DFT results

## amorphous InZnO_x (In/Zn = 1/3), O atom (bonded to 4 Zn; 3.38 Å from the defect) at an O vacancy with one H 3.4 Å away (charge -1; as H on metal; the missing O was bonded to 4 Zn; the metals nearest to the vacant site are In at 1.8 Å, Zn at 1.9 Å, Zn at 1.9 Å, Zn at 2.7 Å and Zn at 3.1 Å)
r²SCAN results
remark: not checked against measurements; a learned potential made the glass; it may ionize in a larger cell; metals trap two of the electrons, and in HSE06 such forms are almost never as stable as charge +1; without the cell's charged background, about 0.2 eV higher per unit of positive charge; with the core hole its sign may differ
initial-state O 1s binding-energy shift (relative to its element's mean in the defect-free film): -0.21 eV
initial-state O 1s binding-energy shift (relative to the same atom without the defect): -0.45 eV

## amorphous GaZnO_x (Ga/Zn = 1/5), O atom (bonded to 4 Zn; 2.70 Å from the defect) at interstitial H (charge -1; as H on metal; nearest metals Zn at 1.7 Å, Ga at 1.8 Å, Zn at 2.2 Å, Zn at 3.0 Å and Zn at 3.1 Å)
LAK on r2SCAN geometries results
remark: such values missed their lab check; a learned potential made the glass; usually not the lowest form at this charge; the sign means little, as η is near 1
quadrupole coupling C_Q of ¹⁷O: -1.70 MHz

## reaction Ir(C2H4)2(acac)* → Ir(C2H4)(acac)* + C2H4* on Ir(111) precovered with 7.4 O per nm², 1.61 nm² cell, acac: acetylacetonate
rev-vdW-DF2 results
remark: this method missed its lab check on clean surfaces' barriers; any barrier to entering the layer is left out
energy of the transition state relative to the gas-phase reactant: -0.58 eV

## Ga2O3 (amorphous), Ga atom (bonded to 4 O; to 5 O without the defect; 3.64 Å from the defect) at interstitial H (charge -1; as H on metal; nearest metals Ga at 1.6 Å, Ga at 2.5 Å, Ga at 3.0 Å, Ga at 3.2 Å and Ga at 3.3 Å)
LAK on r2SCAN geometries results
remark: such values missed their lab check; a learned potential made the glass; usually not the lowest form at this charge; includes a lasting rearrangement of the glass; the sign means little, as η is near 1
quadrupole coupling C_Q of ⁷¹Ga: 8.9 MHz

## initially clean Au(100) after adsorption of 8.9 Cl atoms per nm², reaction HCl(g) → Cl(surface) + 1/2 H2(g), 1.34 nm² cell
RPBE//r2SCAN+rVV10 results
remark: r2SCAN+rVV10 missed its lab check; a rebuilt layer, which a real surface needn't reach
mean reaction energy (from zero up to this coverage): 0.39 eV

## CuAl2 (I4/mcm), random distribution of Nb on the Al sublattice, 11.9 per 100 lattice sites, or 18% of the Al sites
PBEsol results
root-mean-square displacement of the atoms from their lattice sites: 0.23 Å
largest principal strain against the perfect crystal at equal volume (in any cell, uncertain by up to 2 points): 2.2 %

## GaN (0001) bearing three Cl atoms for each four Ga atoms of the top layer, recoil ejection of Ga from the surface, kick along the outward normal to the Ga atom, which has 3 Ga-N and 2 Ga-Cl bonds to the surface and lies 2.12 Å below the highest atom, 1.05 nm² cell at 0 K, one trajectory after a recoil of 7.093 eV, the departing fragment being the kicked atoms with any ligands that hung on them, less any that have broken away
r2SCAN molecular dynamics results
remark: may be off, as the trajectory didn't conserve energy well
force pulling the departing fragment back (at 13.47 fs): 4.15 eV/Å
force pulling the departing fragment back (at 25.66 fs): 5.91 eV/Å
force pulling the departing fragment back (at 48.11 fs): 2.71 eV/Å
force pulling the departing fragment back (at 81.8 fs): 0.08 eV/Å
force pulling the departing fragment back (at 123.9 fs): 1.84 eV/Å
force pulling the departing fragment back (at 180.04 fs): -0.71 eV/Å

## Pmc2₁ MgZnO2 with an Ce-for-Zn substitution level of 3.12% (6.6×10²⁰ cm⁻³), ordered alloy, periodic array of neutral dopants, at the undoped r2SCAN lattice, no spin-orbit coupling
TASK on r2SCAN geometries results
remark: not checked against measurements
mean energy of the minority-spin Ce d level in the conduction band (above the valence band edge): 7.24 eV
bottom of the minority-spin Ce d level in the conduction band (above the valence band edge): 7.10 eV
top of the minority-spin Ce d level in the conduction band (above the valence band edge): 7.38 eV
filling of the minority-spin Ce d level in the conduction band: 0.0 %
share on Ce of the minority-spin Ce d level in the conduction band: 45 %

## Ge4Se3S (P-1), interstitial H, an ordered alloy
HSE06 results
distance from the H atom to its nearest neighbour, Ge (charge +1): 1.51 Å
distance from the H atom to its nearest neighbour, Ge (charge -1): 1.75 Å

## clean Y2O3(111) slab with the bixbyite structure, reaction YCl3(py)* + pyridine(g) → YCl3(py)2* (py = pyridine) at a top Y atom (originally bonded to 5 O), 1.94 nm² cell
rev-vdW-DF2//r2SCAN+rVV10 results
remark: not checked against measurements; a state may be metastable
reaction energy of the ligand's uptake: -0.49 eV

## amorphous InGaO_x (In/Ga = 3/1), O atom (bonded to 1 In and 2 Ga at 1.83 to 2.49 Å), defect-free, quenched sample 7
LAK on r2SCAN geometries results
remark: such values missed their lab check; a learned potential made the glass
quadrupole coupling C_Q of ¹⁷O: 5.23 MHz

## fully Cl-covered Si(111) (one terminal Cl per top Si), Ru atom (in O2Ru; bonded to 2 O, and to Cl of the surface) of reacted RuO4 (split into ClO2Ru (with Cl from the slab, on Si) and 2 × O (on Si)), coverage 0.87 per nm²
r2SCAN on r2SCAN+rVV10 geometries results
remark: other products may be lower; less sure, as electrons probably drifted into a level that the hole pulls down
Bader charge of Ru (with the core hole, counting its charge): 1.10 e
adsorbate's gain of Bader electrons with the core hole (which overstates the charge transfer): 0.96

## the gas-phase ion-pair formation e⁻ + AsCl2(hmds) → AsCl(hmds)⁺ + Cl⁻ + e⁻, hmds: bis(trimethylsilyl)amido
ωB97M-V//ωB97X-D3(BJ) results
remark: not checked against measurements
thermochemical threshold energy at 0 K: 6.36 eV

## bare w-ZnO(10-10), surface Zn atom (bonded to 3 O, and to O of the adsorbate; level with the adsorbate-free surface's top heavy atom; one of 4 alike) beside the adsorbed product of the step Ti(OiPr)4 → Ti(OiPr)3* + OiPr*, coverage 0.75 per nm²
PBEsol ΔSCF on r2SCAN+rVV10 geometries results
remark: its lab check passed, but had no case like this; the product may have lower forms
core-level Zn 2p3/2 binding-energy shift (relative to the substrate's own line): 0.16 eV

## the reaction cyclo[CCCHCHCH]* → CHCHCHCC* on Al-terminated Ni2Al3(10-11)
harmonic transition-state theory on rev-vdW-DF2 results
remark: this method missed its lab check on barriers
log10 of the forward rate constant in s⁻¹ (200 °C): -7.7
log10 of the forward rate constant in s⁻¹ (300 °C): -4.1
log10 of the forward rate constant in s⁻¹ (400 °C): -1.5
log10 of the backward rate constant in s⁻¹ (300 °C): 0.6

## diamond(100)-(2×1), with one H on each dimer atom, etch step (*C)2(*CH)CH + NF2(g) → (*C)2(*CH)C• + NHF2(g) (NF2• taking H), 1.01 nm² cell
rev-vdW-DF2//r2SCAN+rVV10 results
remark: r2SCAN+rVV10 missed its lab check on barriers; semilocal DFT tends to lower or remove radicals' barriers; the product is barely a minimum
reverse barrier (from the adsorbed products): -0.02 eV

## [Ag(C2H8N2)(OH)]⁰(aq), distorted T-shaped, singlet, ligand bound by 2 amine N; ligand, in any protonation state: ethylenediamine
B3LYP-D4/C-PCM with no outer waters results
highest harmonic wavenumber: 3808 cm-1

## monoclinic ZrO2, Zr-site Co (Co_Zr), charge -1, spin 2, about C1 symmetry, nucleus: Zr with 7 O at 2.05 to 2.29 Å, 3.82 Å from the atom with the most spin
r2SCAN on HSE06 geometries results
remark: hardly checked against measurements for such a metal; the isotropic part lacks core polarization; in a test radical the isotropic part was over 25% off the all-electron value
axial ⁹¹Zr hyperfine coupling b (A∥ = a + 2b): -0.74 MHz

## amorphous InGaO_x (In/Ga = 1/2), O atom (neighbours Ga at 1.85 Å (which has 4 O), In at 2.10 Å (5 O), In at 2.16 Å (5 O)), defect-free, quenched sample 5, 1 eV broadening, energy scale calibrated to ZnO's measured peak
r2SCAN with half a core hole results
remark: not checked against measurements; a learned potential made the glass
peak cross-section of the O K-edge absorption (1st of 4 peaks): 1.15 Mb
peak cross-section of the O K-edge absorption (2nd of 4 peaks): 1.09 Mb
peak cross-section of the O K-edge absorption (3rd of 4 peaks): 0.82 Mb
peak cross-section of the O K-edge absorption (4th of 4 peaks): 0.44 Mb

## perovskite-type PbTiO3 in which zirconium replaces 1 of the titanium atoms in 8 formula units, stress-free, space group P4mm, pseudocubic axes a ≤ b ≤ c
PBEsol results
remark: the same calculation in r2SCAN+rVV10 missed its lab check; functionals give different forms of the perovskite cell; the cell is polar, so this may be a frozen ferroelectric's response
soft-mode frequency along a: 82 cm-1
soft-mode frequency along b: 82 cm-1
soft-mode frequency along c: 149 cm-1
soft-mode share of the ionic permittivity along a: 0.60
soft-mode share of the ionic permittivity along b: 0.60
soft-mode share of the ionic permittivity along c: 0.42

## amorphous phase of LaAlO3, one Kr atom
r2SCAN+rVV10 results
remark: not checked against measurements; a learned potential made the glass; in some cells the energy may include a settling of the glass, or counted from a lower form of the glass
solution energy at the lowest site (from the free gas, negative if bound, median over 5 cells): 1.03 eV
solution energy at the lowest site with zero-point energy (from the free gas, negative if bound, median over 5 cells): 1.05 eV

## PtSSe (Se-Pt-S from the top) on PtS2 halfway between AbC AbC and AbC BcA stacking, sites lettered from the bottom, anions in capitals, strained to a common lattice
rev-vdW-DF2 results
remark: not checked against measurements
electrostatic potential step (vacuum above minus below): 690.3 mV

## β-Si3N4, Si–Hf defect pair (Si_N–Hf_Si), charge 0, spin 1/2, on the N site with 3 Si at a mean 1.74 Å, about C1 symmetry, nucleus: Si with 1 N at 2.03 Å and 2 Si at 2.34 to 2.35 Å, part of the defect and with the most spin
r2SCAN on HSE06 geometries results
net spin on the atom (in its Voronoi cell): 0.414 electrons

## TiAl (P4/mmm), free-standing 0.93 nm diameter [110] nanowire, indices of the four-atom cell, 12 atoms per repeat, as Al6Ti6
RPBE on rescaled r2SCAN geometries results
remark: not checked against measurements
excess energy over the bulk crystal (0 K): 0.816 eV/atom
excess energy per nominal surface area (0 K): 1.86 J/m²

## perovskite BaZrO3 with 1 Ba vacancy and 1 O vacancy in 8 formula units, lowest arrangement found, stress-free, space group Amm2, pseudocubic axes a ≤ b ≤ c, single domain at 0 K and fixed strain
PBEsol results
remark: the same calculation in r2SCAN+rVV10 missed its lab check
lowest principal static permittivity: 37.8
middle principal static permittivity: 40.2
highest principal static permittivity: 42.8

## GaAs, Te–C defect pair (Te_As–C_As), charge 0, Cs symmetry, local vibrational mode: the highest of 3, mainly a stretch of Ga-C
r²SCAN results
share of the mode's kinetic energy (on the defect's C): 0.93
share of the mode's kinetic energy (on a Ga 2.03 Å from the defect's C): 0.04
angle of the motion from a ⟨111⟩ direction (for the defect's C): 24 degrees

## BN (F-43m), O–C defect pair (O_N–C_N), charge +1, spin 1/2, about C1 symmetry, nucleus: N with 4 B at 1.56 to 1.59 Å, 2.5 Å from the atom with the most spin
HSE06 results
principal ¹⁴N hyperfine value (smallest in size): 3.59 MHz
principal ¹⁴N hyperfine value (middle in size): 3.61 MHz
principal ¹⁴N hyperfine value (largest in size): 15.6 MHz
core-polarization part of the isotropic ¹⁴N hyperfine coupling: -3.82 MHz

## Si-Si bond rupture of SiHF-Si under attack by water (with help from H3PO4) in aqueous solution, on an edge of a ten-atom cage of silicon with H caps, as on a (100) face (cluster model), 3 further explicit waters, etchant at 1 mol/L, an alternative to the lowest path found, associative path
ωB97M-V/C-PCM//B3LYP-D4 results
remark: this method missed its lab check
Gibbs energy barrier at 25 °C (largest rise from the reactants or any minimum reached first): 113.5 kJ/mol

## interstitial O in a stack of amorphous HfO2 and amorphous SiO2 between TiN(001) electrodes with 1.7 more O per nm², 10.9 Å from the electrode's outer plane at interface 2 (with the amorphous SiO2) and 0.1 Å from the boundary between the oxides, in the amorphous HfO2, 8.6×10¹³ per cm²
HSE06 results
remark: one site in one model; the defect moves or rebonds away from this site; includes a wider rearrangement of the stack; a lone defect's would differ; only one void was searched; not checked against measurements
formation energy at the electrode's Fermi level (against O2 molecules): -3.90 eV

## CoSi (P213), I trapped at a vacancy of Si, I next to 7 Co and 6 Si
r²SCAN results
remark: rough, from a coarse k-mesh
relaxation volume: 11.4 Å³

## the gas-phase dissociation Co(CF3)(CO)4 → Co(CO)4 + CF3
r2SCAN-D4//ωB97X-D3(BJ) results
remark: not checked against measurements; the double hybrid and the other functionals disagree
bond dissociation energy at 0 K: 2.10 eV

## c-CH2CH2CH2CH2CH2/Rh(100)
r2SCAN+rVV10//rev-vdW-DF2 results
remark: the same calculation in rev-vdW-DF2 missed its lab check
adsorption energy (negative if bound): -0.84 eV
formation energy (against CH4(g) and H2(g)): 3.08 eV